| Crystal | Symmetry | System | Method | Remark | Density of states within about 0.4 eV of the Fermi level [states/eV per atom] |
|---|---|---|---|---|---|
| Ta3B4 | Immm | neutral missing Ta atom (7-fold site), 35-atom cell | DFT-r2SCAN | - | 0.192 |
| Nb3Sb | P4_2/mmc | Ti substitutional on Nb (site 2 of 2), under -1.6% of biaxial strain in the (001) plane, 4.17% Ti | DFT-PBEsol | doubtful | 0.628 |